DFT results

We ran PBEsol on a substitutional Y impurity at the Mg site (Y(Mg)) in chalcopyrite MgSiAs2 (1 out of 16) and found that its substitutional energy is 0.35 eV.

We ran PBEsol on Co substituting for Fe in FeAsO4 in C2 (1 in 4) and found that its substitutional energy is 1.33 eV.

When a substitutional Y impurity at the Sr site (Y(Sr)) in SrO2 in Cmcm (1 out of 12) is calculated with HSE06 (remark: doubtful: it includes the strain energy of another functional's geometry), the substitutional energy is -1.80 eV.

We ran r2SCAN+SOC on a substitutional Au impurity at the Cd site (Au(Cd)) in Cd2RaSb2 in P-3m1 (1 out of 12) (remark: doubtful: it includes the strain energy of another functional's geometry) and found that its substitutional energy is 0.64 eV.

When a substitutional N impurity at the O site (N(O)) (3-fold site) in AlLaGeO5 in C2/c (1 out of 20) is calculated with SevenNet-0 (machine-learned potential), the substitutional energy is 5.47 eV.

When a substitutional Se impurity at the Te site (Se(Te)) (site 1 of 2) in SnY4PTe2 in P2/m (1 out of 8) is calculated with HSE06, the substitutional energy is -0.45 eV.

When a substitutional P impurity at the Se site (P(Se)) (site 3 of 4) in AsSe2 in C2/m (1 out of 24) is calculated with r2SCAN+D3(BJ)-ATM, the substitutional energy is 0.65 eV.

When a substitutional Cl impurity at the S site (Cl(S)) (site 3 of 3) in ZrHfS3Te in P-3m1 (1 out of 18) is calculated with r2SCAN (remark: doubtful: it includes the strain energy of another functional's geometry), the substitutional energy is -0.05 eV.

We ran HSE06 on a substitutional As impurity at the N site (As(N)) (3-fold site) in HgCN2 in P21/c (1 out of 16) (remark: doubtful: it includes the strain energy of another functional's geometry) and found that its substitutional energy is 0.04 eV.

When a substitutional Sb impurity at the Mo site (Sb(Mo)) (site 2 of 2) in Mo2TiS6 in Cm (1 out of 6) is calculated with r2SCAN (remark: doubtful: it includes the strain energy of another functional's geometry), the substitutional energy is 4.09 eV.

When a substitutional Cu impurity at the Ni site (Cu(Ni)) in NiRhSi2 in P4mm (1 out of 8) is calculated with HSE06, the substitutional energy is 0.73 eV.

We ran PBEsol on Ga substituting for Zn (site 2 of 3) in Ca5Zn3 in Fmmm (1 in 12) and found that its substitutional energy is -0.48 eV.